Simulation summary

[HISS] interstitial O in amorphous In-Ga-Zn oxide (In:Ga:Zn = 1:1:2), at a site where it rests at charge 0 as a peroxide ion, with O bonded to Ga at 1.97 Å, Ga at 2.05 Å, and O bonded to Ga at 1.92 Å, Zn at 1.95 Å (remark: a learned potential made the glass; not checked against measurements, and a related check on crystals missed; a single hole may be bound too weakly; one site in one model; includes a lasting rearrangement of the glass; a lower form of another sort isn't counted): (−/2−) charge transition level below the CBM = 1.86 eV, (−/2−) charge transition level above the VBM = 1.57 eV
[DD-PBE0] missing oxygen atom in amorphous In-Hf-Zn oxide with In, Hf and Zn in the atomic ratio 3:1:2, mean of the values at the individual sites (remark: a learned potential made the glass; not checked against measurements; some of its traps are shallow in r2SCAN, and may ionise in a larger cell; leaves out sites that trap nothing; at some sites another trap is over 1 eV lower): (2+/0) charge transition level below the CBM = 0.01 eV, energy separation E_C − E_T for the +2/0 transition, each charge state having made any downhill hop = -0.08 eV, +2/0 transition level below the conduction band, with both charges kept at one site = 0.42 eV
[HSE06] H interstitial in an amorphous In-Si mixed oxide (In:Si = 14:1 by moles of metal), number of atoms: 152, sample index: 3 (remark: a learned potential made the glass; not checked against measurements; the RPA puts such levels lower in energy; the trap may ionise in a larger cell): trap depth below E_C of the (+1/-1) level, with the energetically preferred site taken for each charge = -0.91 eV
[HSE06 (relaxed in HSE06)] O interstitial in amorphous In-Ga-Zn-O (In:Ga:Zn = 4:1:1), at a site where it rests at charge 0 as a peroxide ion, with O bonded to Zn at 2.08 Å, In at 2.16 Å, and O bonded to In at 2.18 Å, In at 2.31 Å, Zn at 2.36 Å (remark: a learned potential made the glass; not checked against measurements, and a related check on crystals missed; the RPA puts such levels lower in energy; one site in one model): (0/2−) charge transition level below the CBM = 0.59 eV
[DD-PBE0] interstitial O in amorphous In-Zn oxide (In:Zn = 2:1), at a site where it rests at charge 0 as a peroxide ion, with O bonded to In at 2.21 Å, In at 2.37 Å, and O bonded to In at 2.18 Å, In at 2.18 Å (remark: a learned potential made the glass; not checked against measurements, and a related check on crystals missed; one site in one model; includes a lasting rearrangement of the glass): (0/2−) charge transition level below the CBM = 0.86 eV, (0/2−) charge transition level above the VBM = 1.73 eV
[HISS] H interstitial in amorphous In-Ga-Mg-O (In:Ga:Mg = 1:1:1), number of atoms: 154, sample index: 2 (remark: a learned potential made the glass; not checked against measurements): (+1/-1) CTL below the CBM (minimum-energy site for each charge, hydridic H only at -1) = -0.16 eV, trap depth below E_C of the (+1/-1) level, with the energetically preferred site taken for each charge = 0.11 eV
[HSE06] 3R-MoS2 in R3m, Y on Mo's site (remark: a charge may not be stable; not checked against measurements): (2−/3−) charge transition level below the CBM = 0.15 eV
[r2SCAN] an O vacancy holding one H in amorphous SnO2, mean over sites (remark: a learned potential made the glass; not checked against measurements; the RPA puts such levels lower in energy; some of its traps are shallow in r2SCAN, and may ionise in a larger cell; at some sites another trap is over 1 eV lower): (+/−) charge transition level below the CBM = -1.01 eV, energy separation E_C − E_T for the +1/-1 transition, each charge state having made any downhill hop = -1.46 eV
[HSE06] H interstitial in amorphous In-Al-Zn-O (In:Al:Zn = 3:1:2), mean of the values at the individual sites (remark: a learned potential made the glass; not checked against measurements; the RPA puts such levels lower in energy): E_CBM − ε(+1/-1) (hydride only for q = -1) = -0.91 eV
[r2SCAN] O interstitial in an amorphous In-Ga mixed oxide (In:Ga = 1:5 by moles of metal), at a site where it rests at charge 0 as a peroxide ion, with O bonded to Ga at 1.86 Å, Ga at 2.35 Å, and O bonded to Ga at 2.04 Å, Ga at 2.19 Å, In at 2.32 Å (remark: a learned potential made the glass; not checked against measurements, and a related check on crystals missed; a single hole may be bound too weakly; one site in one model; includes a lasting rearrangement of the glass): (0/−) charge transition level below the CBM = 0.90 eV, (−/2−) charge transition level below the CBM = 1.41 eV, acceptor ionization energy (0/−) = 1.25 eV, (−/2−) charge transition level above the VBM = 0.74 eV
[HSE06] H interstitial in an amorphous In-Sb mixed oxide (In:Sb = 5:1 by moles of metal), mean of the values at the individual sites (remark: a learned potential made the glass; not checked against measurements; the RPA puts such levels lower in energy; some of its traps are shallow in r2SCAN, and may ionise in a larger cell): (+/−) charge transition level below the CBM = -0.89 eV, energy separation E_C − E_T for the +1/-1 transition, each charge state having made any downhill hop = -0.94 eV
[r2SCAN] O interstitial in amorphous In-Ga-Zn-O (In:Ga:Zn = 2:1:2), at a site where it rests at charge 0 as a peroxide ion, with O bonded to Zn at 2.10 Å, In at 2.20 Å, In at 2.23 Å, and O bonded to In at 2.30 Å, In at 2.41 Å, In at 2.44 Å (remark: a learned potential made the glass; not checked against measurements, and a related check on crystals missed; the RPA puts such levels lower in energy; one site in one model): (0/2−) charge transition level below the CBM = 0.73 eV